Computed values

TaMo$_3$ (space group P4/mmm); r²SCAN (remark: doubtful); density of states within about 0.2 eV of the Fermi energy: 0.480 states/eV per atom
antifluorite Mg2Sn (space group Fm-3m); SCAN (remark: doubtful); density of states within about 0.2 eV of the Fermi energy: 0.050 states/eV per atom